Calculations on an O atom (bonded to 2 In, 1 Ga and 1 Zn at 1.93 to 2.26 Å) in amorphous InGaZnO4 of low density (4.75 g/cm³) (defect-free, quenched sample 7) with r2SCAN meta-GGA (remark: such values missed their lab check; a learned potential made the glass) yield a ¹⁷O NMR quadrupolar coupling parameter C_Q of 2.29 MHz and an asymmetry parameter η of the electric field gradient tensor of 0.67.